Computed values

amorphous SiO2 dried to 1.4 free OH per nm², with strained Si atoms exposed, reaction O-H* + B2H6 → O-B2H5* + H2, 1.45 nm² surface unit cell
functional: ωB97M-V//r²SCAN+rVV10
remark: r2SCAN+rVV10 missed its lab check on barriers; one patch of a glass that a learned potential made; other bonds change too; the slab has a lower form
Ea from the adsorbed state: 1.12 eV
energy of the transition state with respect to the separated reactants: 0.71 eV

(01-12) InF3, ligand transfer F* + SiCl4 → Cl* + SiFCl3, which hands Cl to a top In atom (originally bonded to 6 F), surface unit cell of 1.17 nm²
functional: RPBE//r²SCAN+rVV10
remark: r2SCAN+rVV10 missed its lab check on barriers
intrinsic activation energy (relative to the adsorbed reactant): 0.54 eV
ETS − E_separated reactants: 0.91 eV
reverse barrier from the adsorbed products: 1.04 eV
overall barrier including desorption (largest rise from any state to a later one): 0.91 eV

bare Cu(111) slab, reaction tBuCOOH → O2CtBu* + H* (by O-H scission; tBuCOOH = pivalic acid), 0.88 nm² surface unit cell
functional: optB88-vdW//r²SCAN+rVV10
remark: r2SCAN+rVV10 missed its lab check on barriers
Ea from the adsorbed state: 0.75 eV
energy of the transition state with respect to the separated reactants: 0.05 eV

fluorinated monoclinic HfO2(-111), with 18.3 F per nm², etch step *HfF5 + *O + HF(g) + HF(g) → *HfF5-F + *O-H + HF(g) (HF splitting its H-F bond over HfF5 and O, with a second HF as the proton's relay), 1.31 nm² cell
functional: rev-vdW-DF2//r²SCAN+rVV10
remark: not checked against measurements; other bonds change too; the barrier may be largely the molecule's release from another site; the surface is metastable, as it has a lower form
intrinsic activation energy (relative to the adsorbed reactant): 1.16 eV
ETS − E_separated reactants: -0.06 eV
overall barrier including desorption (largest rise from any state to a later one): 1.52 eV

six-coordinate site of α-AlF3(01-12), ligand transfer F* + SiCl4 → Cl* + SiFCl3, which hands Cl to a top Al atom (originally bonded to 6 F; already with 2 Cl in place of as many F), surface unit cell of 1.92 nm²
functional: r²SCAN+rVV10
remark: this method missed its lab check on barriers; the products lie above the transition state; the saddle covers only part of the step
intrinsic activation energy (relative to the adsorbed reactant): 0.71 eV
ETS − E_separated reactants: 0.04 eV

H-covered 4H-SiC(0001) with one adatom bound to each topmost Si, etch step (*C)3SiH + HF(g) + HF(g) → (*C)3SiF + HF(g) + H2(g) (HF replacing H, with a second HF as the proton's relay), 0.98 nm² supercell
functional: HSE06-D3(BJ)//r²SCAN+rVV10
remark: r2SCAN+rVV10 missed its lab check on barriers; on the hexagonally stacked one of this polytype's two terraces
energy barrier from the adsorbed reactants to the transition state: 1.68 eV
energy of the transition state with respect to the infinitely separated reactants: 1.23 eV
reverse barrier from the adsorbed products: 2.70 eV

bare TiN(100), reaction PhSH → SPh* + H* (by S-H scission, on the surface's metal atoms; PhSH = benzenethiol), 1.16 nm² cell
functional: optB88-vdW//r²SCAN+rVV10
remark: r2SCAN+rVV10 missed its lab check on barriers; a structure isn't fully relaxed
Ea from the adsorbed state: 0.39 eV
energy of the transition state with respect to the separated reactants: -0.79 eV

bare TiSi2 (C54) (001), reaction Hf(OtBu)4 → Hf(OtBu)3* + OtBu* (Hf(OtBu)4 = tetrakis(tert-butoxo)hafnium), 1.57 nm² surface unit cell
functional: RPBE//r²SCAN+rVV10
remark: r2SCAN+rVV10 missed its lab check on barriers; the saddle may be that of another motion; the slab has a lower form
Ea from the adsorbed state: 0.51 eV
energy of the transition state with respect to the separated reactants: 1.20 eV

F-covered Mo(110) (3.6 F atoms per nm² on the terrace), etch step *MoF + *F → MoF2(g) (the Mo is an adatom, and takes F from the terrace), surface unit cell of 1.12 nm²
functional: r²SCAN+rVV10
remark: not checked against measurements; a higher saddle may lie on the way
reaction barrier: 0.79 eV
reverse barrier from the adsorbed products: 0.54 eV

2×1-reconstructed Si0.5Ge0.5(100) surface, one F per dimer atom, etch step (*Ge)2GeF2 → the surface without it + GeF2(g) (GeF2 leaving; once the site has reacted with 1 F2), surface unit cell of 1.22 nm²
functional: r²SCAN+rVV10
remark: this method missed its lab check on barriers; one random arrangement of the alloy
reaction barrier: 1.55 eV
backward barrier from an intermediate: 0.61 eV
overall barrier including desorption (largest rise from any state to a later one): 2.25 eV

Cl-covered Ru(0001) (6.0 Cl atoms per nm² on the terrace), etch step *RuCl + *Cl → RuCl2(g) (the Ru is an adatom, and takes Cl from the terrace), surface unit cell of 1.01 nm²
functional: r²SCAN+rVV10
remark: not checked against measurements
reaction barrier: 0.14 eV
reverse barrier from the adsorbed products: 0.06 eV

Cu2O(100) with a bridging OH density of 5.6 nm⁻², as a model of the native oxide on Cu, reaction O-H* + MoOCl4 → O-MoOCl3* + HCl, 1.43 nm² surface unit cell
functional: rev-vdW-DF2//r²SCAN+rVV10
remark: r2SCAN+rVV10 missed its lab check on barriers; a spin crossing wasn't calculated; an electron probably moves on adsorption
Ea from the adsorbed state: 0.63 eV